Task: estimate the Boltzmann equation in PET-MAD, on a structure that the potential relaxed and DFT didn't result for rhombohedral CaHgO2 in R-3m (temperature: 300, grain: 20).
Answer: off-diagonal share of the lattice thermal conductivity at room temperature in an MLIP-based BTE calculation 1.22 %, relative weight of the four-phonon channel in the scattering of phonons that carry heat, from MLIP-based Boltzmann transport at room temperature 6.6 %, Λ_50 at room temperature (phonon BTE, MLIP) 36.6 nm, κ_L along a at room temperature (MLIP, BTE) 12.05 W/mK, κ_ph,b (300 K, MLIP + BTE) 12.05 W/mK and κ_L along c at room temperature (MLIP-BTE) 16.57 W/mK